Calculated properties

When hexagonal sodium phosphide(0001) surface (slab thickness = 4.4 Å) is calculated with DFT-r2SCAN, the electron affinity χ is 1.81 eV. When a (001) film of TaSi2 (about 8 Å thick, with Al for the outermost Si) is calculated with DFT-PBEsol, the mean nearest-neighbour (NN) spacing is 2.671 Å, the geometric thickness (center to center of the outermost atoms) is 6.814 Å and the distance from a substituent to the closest unsubstituted atom of the slab is 2.701 Å. We ran TPSS on a neutral As vacancy in In3P2As (P3m1) (24-atom cell) (remark: doubtful: the moment doesn't fit the electron count, so bands are partly filled on this k-mesh) and found that its net spin magnetic moment per cell is 0.516 Bohr magnetons and its maximum atom-resolved spin moment is 0.051 Bohr magnetons. We ran DFT-PBEsol on fluorite-type Al₂Cu(110) surface (Fm-3m) (slab thickness = 16.4 Å) and found that its average DOS within approximately ±0.2 eV of the Fermi level is 0.329 states/eV per atom. We ran DFT-r2SCAN on a Nb-on-Zr substitution (Nb(Zr)) in zirconium diselenide (P2₁/c) (12.5% Nb doping) and found that its net spin magnetic moment per cell is 1 Bohr magnetons and its maximum atom-resolved spin moment is 0.650 Bohr magnetons. We ran optB86b-vdW on iron(II) sulfide(001) surface (Pnma) (slab thickness = 5.6 Å) (remark: doubtful: it includes the strain energy of another functional's geometry) and found that its surface energy is 0.71 J/m^2. When the (100) surface of Pt2GeSi (Pmma) (9.8 Å film) is calculated with PET-OMat-S (machine-learned potential), the surface energy is 0.50 J/m^2. When a (010) slab of alumotantite (aluminum tantalate) (slab thickness = 11.3 Å) is calculated with DFT-r2SCAN, the surface energy is 1.40 J/m^2. When TaReS₂Te₂(110) surface (Imm2) (slab thickness = 5.1 Å) is calculated with DFT-PBE, the average DOS within approximately ±0.2 eV of the Fermi level is 0.722 states/eV per atom. We ran DFT-PBEsol on yttrium orthoaluminate(100) surface (Pnma) (slab thickness = 8.0 Å) and found that its electron affinity χ is 2.81 eV. We ran PBE+D3(BJ) on neutral antisite Te on the In sublattice (Te(In)) in ordered In₀.₂₅Ga₀.₇₅Te₀.₂₅Se₀.₇₅ (P3m1) ((0001) biaxial strain ε = -0.75% (indexed on the ordered crystal's axes), 32 atoms per cell) and found that its avg. 1NN radial relaxation around the defect (+ outward, − inward) is 0.198 Å and its largest displacement of a host atom is 1.128 Å. We ran r²SCAN+SOC on Ga7P4Sb3 (R3) and found that its shear modulus (VRH average) is 46.24 GPa, its E_VRH is 113.7 GPa, its elastic constant C11 is 138.6 GPa, its elastic constant C12 is 39.62 GPa, its elastic constant C13 is 31.51 GPa and its elastic constant C33 is 148.7 GPa. We ran PBE0@PBE on 2H-Si₀.₅Ge₀.₅(10-10) surface (6.8-Å-thick slab passivated with hydrogen) and found that its calculated minimum direct energy gap is 2.337 eV. We ran r²SCAN+D3(BJ) on a sheet of antimony telluride (R-3m) (1L) and found that its calculated minimum direct energy gap is 1.050 eV. We ran DFT-PBE on a neutral Ag-on-Ge antisite in Li2Ag4SnGe (R-3m) (32-atom cell, from the pure elements) (remark: doubtful: it includes the strain energy of another functional's geometry) and found that its E_form is 0.07 eV. We ran AM05 on a C-on-N substitution (C(N)) in wurtzite indium nitride (P6₃mc) (25% C doping) (remark: doubtful) and found that its net spin magnetic moment per cell is 0.091 Bohr magnetons and its maximum atom-resolved spin moment is 0.042 Bohr magnetons. When a Ge-on-Pd substitution (Ge(Pd)) in AuPdSn₂ (P-3m1) (1 of 9 replaced) is calculated with optB88-vdW, the average DOS within approximately ±0.4 eV of the Fermi level is 0.417 states/eV per atom. We ran MACE-MPA-0 (machine-learned potential) on a neutral C interstitial (Cᵢ) in Fe₂VN₃ (P3m1) (pure-element reservoirs, 24-atom supercell) and found that its E_form is 1.78 eV. When ordered Cd₀.₅Zn₀.₅S(11-20) surface (R3m) (slab thickness = 8.0 Å) is calculated with DFT (LDA), the electron affinity χ is 4.50 eV. When a (100) film of zirconia (t ≈ 8 Å, outermost O atoms replaced with Se) is calculated with PBE0@PBE, the calculated band gap E_g is 3.77 eV. We ran DFT-PBEsol on Fe₃Co₂Ni (P-3m1) and found that its net spin moment is 2.11 μB/atom. When P substituting for Se (site 5 of 5) in Sn3SSe5 (P3m1) (1 in 20) is calculated with PBE+D3(BJ) (remark: doubtful), the net spin magnetic moment per cell is 1 Bohr magnetons and the maximum atom-resolved spin moment is 0.176 Bohr magnetons. When ordered AlAs₀.₂₅Sb₀.₇₅ (Amm2) is calculated with DFT-PBEsol, the E_f is -0.17 eV per atom. When the (11-20) surface of CrMo3C2N2 (P-3m1) (5.7 Å film) is calculated with DFT (LDA) (remark: doubtful), the average DOS within approximately ±0.2 eV of the Fermi level is 0.692 states/eV per atom.